1. Tl2CdGeS4 (I-42m): LDA energy of formation -0.52 eV per atom
2. trigonal RaInO6I (P312, #149): r2SCAN+D4 energy of formation -1.58 eV per atom
3. cubic Cs2SrMnBr6 (Fm-3m, #225): MACE-MPA-0 (machine-learned potential) energy of formation -1.79 eV per atom
4. monoclinic Ba2Sc2O5 (C2/m, #12): LDA (remark: doubtful: it includes the strain energy of another functional's geometry) energy of formation -3.42 eV per atom
5. hexagonal dicobalt silicide (P6_3/mmc, #194): RPA@PBEsol (remark: doubtful: it includes the strain energy of another functional's geometry) energy of formation -0.22 eV per atom [measured: Co2Si (Co2Si type, orthorhombic, Pnma): formation enthalpy = -27.6 kcal/mol]
6. tetragonal LiCd2GaSe4 (I-4, #82): r2SCAN energy of formation -0.91 eV per atom
7. rhombohedral Y2RuCo3 (R-3m, #166): vdW-DF (remark: doubtful: it includes the strain energy of another functional's geometry) energy of formation -0.27 eV per atom
8. tetragonal Ti3InAl2 (P4/mmm, #123): PBEsol energy of formation -0.35 eV per atom
9. InSb2GaAlAs5 (Cm): r2SCAN energy of formation -0.11 eV per atom
10. hexagonal Mg2TiZn6 (P6/mmm, #191): r2SCAN+D3(BJ)-ATM energy of formation -0.14 eV per atom
11. tetragonal YZrPt (P4/nmm, #129): rSCAN energy of formation -0.92 eV per atom
12. orthorhombic CrMo2Pd6Zn3 (Cmmm, #65): PBEsol (remark: not the ground state) energy of formation -0.25 eV per atom
13. Pt3Au (P4/mmm): BEEF-vdW energy of formation 0.05 eV per atom
14. In2SbAsS6 (Pmn21): r2SCAN energy of formation -0.50 eV per atom
15. cubic CuGaC4N4 (P-43m, #215): HSE06 (remark: doubtful: it includes the strain energy of another functional's geometry) energy of formation 0.32 eV per atom
16. trigonal Hf2SnS3Te3 (P3m1, #156): LDA energy of formation -0.89 eV per atom